formula  space group  case  functional  length of lattice vector a [Å]  unit-cell parameter b [Å]  c [Å]  density [g/cc]  mean NN distance [Å]  shortest V nearest-neighbour distance [Å]
GaV  Cmcm, no. 63  -0.75% equibiaxial strain in (001)  r2SCAN meta-GGA  2.673  9.967  4.147  7.254  2.514  2.514